formula; symmetry; theory; result
UPaCoS₄; P-1; DFT (r2SCAN); "closest Co–S contact distance 2.24 Å; closest Pa–S contact distance 2.71 Å; closest U–S contact distance 2.76 Å"
double perovskite OsYSr₂O₆; -; DFT (r2SCAN); "closest Os–O contact distance 1.96 Å; closest Y–O contact distance 2.22 Å; closest Sr–O contact distance 2.54 Å"
ZrZnAl; P-6m2; DFT (r2SCAN); "closest Zn–Al contact distance 2.49 Å; closest Zr–Zn contact distance 2.97 Å"
Cd2RhNpO8; Cmmm; DFT (r2SCAN); "closest Rh–O contact distance 1.85 Å; closest Np–O contact distance 1.93 Å; closest Cd–O contact distance 2.22 Å"
La2MgPt6B; R-3m; DFT (r2SCAN); "closest Pt–B contact distance 2.11 Å; closest Mg–Pt contact distance 2.63 Å; closest La–Pt contact distance 3.06 Å"
Y4Ni2Zn5; P2/m; DFT (r2SCAN); "d_NN(Ni–Ni) 2.52 Å; d_NN(Zn–Zn) 2.58 Å; closest Ni–Zn contact distance 2.62 Å; closest Y–Ni contact distance 2.74 Å"
Mn₂MoTi₃; P4/mmm; DFT (r2SCAN); "closest Ti–Mn contact distance 2.67 Å; closest Ti–Mo contact distance 2.70 Å"
C₁₀H₈N₂O₄S; P-1; r2SCAN+rVV10; "closest C–H contact distance 1.08 Å; closest H–N contact distance 1.09 Å; closest O–N contact distance 1.23 Å; closest C–O contact distance 1.24 Å; d_NN(C–C) 1.38 Å; closest C–S contact distance 1.71 Å"
GaInNa₂Te₄; I-4; r2SCAN+rVV10; "closest Ga–Te contact distance 2.61 Å; closest In–Te contact distance 2.79 Å; closest Na–Te contact distance 3.06 Å"
In₂TaTi₃C₂; P3m1; DFT (r2SCAN); "closest Ti–C contact distance 2.12 Å; closest Ta–C contact distance 2.19 Å; closest Ti–In contact distance 3.00 Å"
C₆H₁₄O₆; P2₁; r2SCAN+rVV10; "closest H–O contact distance 0.98 Å; closest C–H contact distance 1.09 Å"
TiRh₂Ge; I4/mmm; DFT (r2SCAN); "closest Rh–Ge contact distance 2.67 Å; closest Rh–Ti contact distance 2.67 Å"
Zn₇Au₂Pd; P3m1; DFT (r2SCAN); "closest Pd–Zn contact distance 2.48 Å; d_NN(Zn–Zn) 2.48 Å; closest Au–Zn contact distance 2.54 Å"
Ir2AgZn3; Cmmm; DFT (r2SCAN); "closest Ir–Zn contact distance 2.57 Å; closest Ag–Zn contact distance 2.63 Å"
VLiCs₂S₄; Fddd; r2SCAN+rVV10; "closest V–S contact distance 2.15 Å; closest Li–S contact distance 2.37 Å; closest Cs–S contact distance 3.51 Å"
Zn₂Au₅Mg; Fmm2; DFT (r2SCAN); "d_NN(Au–Au) 2.79 Å; closest Au–Zn contact distance 2.79 Å; closest Mg–Au contact distance 2.81 Å"